Simulation summary

Co12 Mo3 Ta1 (space group R-3m) was studied in LDA (VWN), where its theoretical band gap E_g equals 0.00 eV.
Within PBE+D3(BJ), vanadium(II) chloride (VCl2) (space group C2/m) (+3% shear, axes [010] and [001]) is found to have a theoretical band gap E_g of 1.33 eV.
yttrium chloride (YCl3) (space group P63/m) (ε_[0001] = -1.6%, uniaxial) was studied in PBEsol, where its theoretical band gap E_g equals 3.88 eV.
Within PBE, C1 N1 Ti1 W1 (space group P-3m1) (+0.75% biaxial strain parallel to (0001)) is found to have a theoretical band gap E_g of 0.00 eV.